Calculated properties

Al₅PAs₃Sb [R3m], neutral Sb on the Al site (Sb_Al) (site 5 of 5), 70-site supercell, all Δμ = 0 relative to the elemental phases by PBE+D3(BJ) (remark: doubtful: it includes the strain energy of another functional's geometry) => defect formation energy 2.55 eV
SnO2 [P3221], (0001) surface, 6.4 Å film by HSE06@PBE => E_vac − E_CBM 6.48 eV; vs observed: SnO2 (P42/mnm): electron affinity = 4.8 eV
GaAl₂N₃ [Cmc2₁] by PET-OMAD-S+D3(BJ) (machine-learned potential) => volume per atom 10.6 Å3/atom
SiSn [Imm2] by SCAN (remark: doubtful: it includes the strain energy of another functional's geometry) => ΔH_f 0.25 eV per atom
HAlO₂ [Pmn2₁], neutral H vacancy (V_H), cell size N_atoms = 32 by PBEsol => total magnetic moment per cell 1 μ_B, largest local magnetic moment (spin contribution) 0.395 μ_B
Al₄Te₂SeS, S-site P (P_S) in a sheet, substitution level 1/4 by PBEsol (remark: doubtful: the k-mesh, or the interpolation on it, may be too coarse) => substitutional energy 1.80 eV
Ca₂Br₃Cl [Pm] by PBEsol => bulk modulus K 22 GPa
zirconium disilicide (ZrSi₂) [Fddd], (001) facet, d_slab = 6.7 Å by PBEsol => surface energy 1.91 J m⁻²
GaAlPSb [P3m1] by PET-MAD-S 1.6 (machine-learned potential) => volume per atom 24.8 Å3/atom
Li₂GaAlO₄ [C222₁] by PBE+D3(BJ) (remark: doubtful: it includes the strain energy of another functional's geometry) => ΔH_f -2.43 eV per atom
CuAu-I-type Ga₂SbAs by PET-OMat-S (machine-learned potential) => θ_D^el 277.9 K
HfTiSi₂(010) surface [Pmc2₁], d_slab = 5.1 Å by LDA => mean density of states in a window of roughly ±0.2 eV centred on E_F 1.127 states/eV per atom
orthorhombic arsenic, nanosheet, 4 monolayers by PBE+D3(BJ) (remark: doubtful: the k-mesh, or the interpolation on it, may be too coarse) => vacuum work function 4.29 eV; vs observed: As (R-3m): work function = 3.7 eV
SeS5 [C2] by PBE+D3(BJ) => bulk modulus K 17 GPa
Ge₃Si₃N₈ [P-6], Si-site B (B_Si), substitution level 1/6 by PBE (remark: doubtful: the moment doesn't fit the electron count, so bands are partly filled on this k-mesh) => theoretical widest band gap in the vicinity of the Fermi level 2.859 eV, theoretical HOMO-LUMO energy gap ΔE_HL 0.000 eV
KCuMnS2 [I-4m2], (100) surface, 7.8 Å film by MACE-MPA-0 (machine-learned potential) => surface energy 0.37 J m⁻²